First-principles data

ScGaO3 in C2/c, #15, 600 K by r2SCAN meta-GGA -> lattice component of thermal conductivity (κ_l) 7.1 W/(m·K), isotopically pure lattice thermal conductivity 7.1 W/(m·K), κ_lat (grain size 100 nm) 4.9 W/(m·K), phonon thermal diffusivity 2.2 mm²/s, volumetric heat capacity at constant volume 3.24 MJ/(m³ K), heat-capacity-weighted anharmonic linewidth-to-frequency ratio in percent 2.5
CdAl4Sb4S in R3m, #160, p-type conduction by r²SCAN with spin–orbit coupling (remark: The undoped crystal's own electrons and holes change the coefficient by 10 μV/K or more up to 10¹⁸ per cm³ at 900 K, and the second set's often at heavier doping and lower temperature too. Those values hang on the gap, and on giving electrons and holes the same relaxation time. r2SCAN usually makes a gap too narrow. HSE06 gives these bands a gap of 1.14 eV) -> max. power factor/τ (T = 300 K) 3.3 ×10¹⁰ W/(m K² s), max. power factor/τ (T = 600 K) 9.4 ×10¹⁰ W/(m K² s), max. power factor/τ (T = 900 K) 17 ×10¹⁰ W/(m K² s)
Ca2MgAsP in Cmc2_1, #36 by r2SCAN meta-GGA -> most intense Raman peak 208 cm^-1, percentage of the total Raman spectral area in the strongest line 22, Raman scattering efficiency of the most intense mode 300 ×10⁻⁹ per cm per sr, combined scattering efficiency of all Raman-active modes 1400 ×10⁻⁹ per cm per sr, Tr(ε_∞)/3 7.42
YSc3(BO3)4 in P-1, #2, 600 K by r2SCAN meta-GGA -> lattice component of thermal conductivity (κ_l) 4.0 W/(m·K), isotopically pure lattice thermal conductivity 4.1 W/(m·K), κ_lat (grain size 100 nm) 3.5 W/(m·K), phonon thermal diffusivity 1.2 mm²/s, volumetric heat capacity at constant volume 3.36 MJ/(m³ K), heat-capacity-weighted anharmonic linewidth-to-frequency ratio in percent 3.4